Simulation summary

| Compound | Case | Theory | Remark | Result |
|---|---|---|---|---|
| bismuth at the Σ13 (431)[-111] symmetric tilt boundary of body-centered cubic Mo | replacing the most tightly squeezed molybdenum atom, one solute atom for every 1.01 nm² | r2SCAN | this method missed its lab check | solute segregation energy, referenced to a substitutional site in bulk Mo (negative values favour segregation) -0.48 eV |
| interfacial Ga at coincident Mo(110)/TiN(001) | 1 solute per 0.84 nm², 12:10 surface unit cell match, twist angle 26.2°, TiN strain -1.9% and -4.1% | RPBE | not checked against measurements; an idealized interface, with no sites tried inside the TiN | min E_seg vs. substitutional solute in bulk Mo (E_seg < 0: segregation favored) -0.49 eV |